Simulation summary

| formula | symmetry | system | method | principal component of A(¹⁷O) with the smallest absolute value [MHz] | oxygen-17 hyperfine interaction tensor eigenvalue with the middle absolute value [MHz] | ¹⁷O HFC principal value Aii (greatest in magnitude) [MHz] | core-polarization contribution to the ¹⁷O isotropic hyperfine coupling constant [MHz] |
|---|---|---|---|---|---|---|---|
| α-Al₂O₃ | - | Cr substitutional on Al, charge -1, spin 2, about C1 symmetry, nucleus: O with 3 Al at 1.81 to 1.93 Å and 1 Cr at 2.17 Å, 2.17 Å from the atom with the most spin | HSE06 | -7.03 | -7.37 | -10.3 | 0.59 |
| monoclinic ZrO₂ | - | Co substitutional on Zr, charge 0, spin 5/2, about C1 symmetry, nucleus: O with 3 Zr at 2.13 to 2.30 Å and 1 Co at 2.15 Å, 2.15 Å from the atom with the most spin | HSE06 | -5.22 | -6.68 | -13.3 | 2.08 |
| HfZrO₄ | Pc | La substitutional on Zr next to an O-site vacancy, polar orthorhombic phase, Hf and Zr in alternate (001) planes, charge 0, spin 1/2, on the O site with 1 Hf and 2 Zr at a mean 2.11 Å, about C1 symmetry, nucleus: O with 2 Hf at 2.05 to 2.13 Å and 1 Zr at 2.17 Å, 2.13 Å from the atom with the most spin | HSE06 | -5.66 | -5.82 | -10.8 | 0.87 |
| monoclinic HfO₂ | - | W substitutional on Hf next to an O-site vacancy, charge +2, spin 1, on the O site with 3 Hf at a mean 2.08 Å, about C1 symmetry, nucleus: O with 1 W at 2.00 Å and 2 Hf at 2.12 to 2.14 Å, 2.0 Å from the atom with the most spin | HSE06 | 0.18 | 7.05 | -7.37 | 2.81 |